Zn2LaSrSi2 (P-3m1, No. 164), ε_biax = +2.25% in the (0001) plane by LAK => mean density of states in a window of roughly ±0.2 eV centred on EF 0.365 states/eV per atom
Al2Ta2Ti (P4/mbm, No. 127), with the lattice vectors of TiMo2Al2 by SevenNet-l3i5 (machine-learned potential) (remark: doubtful: it relaxed to a cell whose proportions differ from the given one's by over 8%) => incompressibility 202 GPa
Gd2Rh3Al (R-3m) by DFT (r2SCAN) => cell volume per atom 18 Å^3/atom
HfTeSe4 (P2/m, No. 10) by TASK => electron effective mass m* 0.23 m_0
Mn2N (P63/mmc) by hybrid DFT (HSE06) => single-crystal elastic constant C33 732.6 GPa, single-crystal elastic constant C44 207.3 GPa, Poisson's ratio (Voigt–Reuss–Hill average) 0.219, polycrystalline P-wave velocity 8.660 km/s, polycrystalline transverse sound velocity 5.196 km/s, Debye temperature from elastic wave velocities 839.1 K
ordered In0.5Ga0.25Al0.25Sb0.5As0.5 (Cm, No. 8) by DFT-LDA (remark: doubtful: it includes the strain energy of another functional's geometry) => ΔEf -0.2 eV/atom
CdPb4Te5 (I4/mmm, No. 139), ε_biax = +1% in the (001) plane by DFT (PBEsol) => theoretical energy band gap 0.2 eV
Sn3Ta2S10 (P-3m1, No. 164) by HSE06+D3(BJ) => theoretical energy band gap 0.0 eV
Pd2YP2 (P4/nmm, No. 129) by PET-OMat-S (machine-learned potential) => incompressibility 128 GPa
Au3Cu5Co2Fe2 (Cm, No. 8) by DFT (PBEsol) => crystal density 12.33 g/cm^3, mean distance to the closest neighbouring atom 2.475 Å, a 7.050 Å, cell length b 7.758 Å, lattice constant c 5.874 Å, β (conventional cell) 107.4 deg
ScIrBa2O6 (I4/mmm, No. 139) by TM => net magnetization 0.2 μB/atom
VNb15 (Cmmm, No. 65), [001]–[100] shear strain: +4.5% by PET-OMat-S (machine-learned potential) => E_strain 0.459 meV per atom, shear stress τ 0.357 GPa